Calculated properties

Compound & Symmetry & Case & Theory & Result \\
\hline
zinc aluminate spinel & - & - & revTPSS & calculated largest energy gap near the Fermi level 4.081 eV; calculated occupied-unoccupied gap 4.081 eV \\
Cu2Ni3Sn2 & Cm & (010) surface, 5.8 Å film & DFT-HSE06 & density of states within about 0.2 eV of the Fermi energy 0.295 states/eV per atom \\